First-principles data

trigonal S2 Te2 W1 Zr1 (space group P3m1, trigonal) by r2SCAN+rVV10 -> lattice constant a 3.533 Å, lattice constant c 13.27 Å, density 6.879 g/cm³, mean distance to the nearest neighbour 2.602 Å, shortest distance from S to its first shell of neighbours 2.476 Å, longest distance from S to its first shell of neighbours 2.510 Å
cubic C1 Ni3 Zn1 (space group Pm-3m, cubic), (001) in-plane biaxial strain of +0.8% by r2SCAN meta-GGA (remark: without LO-TO splitting) -> top optical phonon 625 cm-1
tetragonal Au2 Zn1 Zr1 (space group P4/mmm, tetragonal) by DFT (PBEsol) -> bulk modulus 144 GPa
cubic ordered Cd0.75Hg0.25O (space group Pm-3m, cubic) by r2SCAN meta-GGA -> lattice constant a 4.747 Å, density 9.340 g/cm³, mean distance to the nearest neighbour 2.374 Å
triclinic ordered GeS1.5Se0.5 (space group P1, triclinic) by DSH -> theoretical band gap 3.59 eV
ScAlNb2O8 (space group P2) by HSE06+BSE -> binding energy of the lowest direct exciton 0.710 eV, energy of the lowest bright exciton 4.205 eV, refractive index at 589 nm with excitons 2.336
ScAl3N4 (space group P3m1) by MACE-MPA-0 (machine-learned potential) -> volume 11.6 Å³/atom
rhombohedral ordered In0.5Ga0.5YN2 (space group R3m, rhombohedral) by PET-MAD-S 1.6 (machine-learned potential) -> lowest optical phonon at the zone centre (negative if imaginary) 50.06 cm⁻¹
orthorhombic copper germanium selenide, (010) in-plane biaxial strain of -1% by HSE06 hybrid DFT -> energy relative to the unstrained cell 1.648 meV/atom, mean in-plane stress, positive in tension -1.228 GPa
cubic Cu1 Ga1 Ir1 Pd1 (space group F-43m, cubic) by SOGGA -> lowest optical phonon at the zone centre (negative if imaginary) 152.8 cm⁻¹
rhombohedral strontium carbonate (SrCO3) (space group R3m, rhombohedral), uniaxial strain ε = +1% along [1-100] by DFT (PBEsol) -> lowest optical phonon at the zone centre (negative if imaginary) 118.3 cm⁻¹, mean electronic relative permittivity 2.902, long-wavelength refractive index (mean over directions) 1.704; vs experimental value: unstrained SrCO3 (aragonite type, Pnma): refractive index = 1.62 (average over the principal directions)
tetragonal Ni4 Pd1 Zn5 (space group P4/mmm, tetragonal) by MACE-MPA-0 (machine-learned potential) (remark: doubtful: it relaxed to a cell whose proportions differ from the given one's by over 8%) -> energy of formation -0.30 eV/atom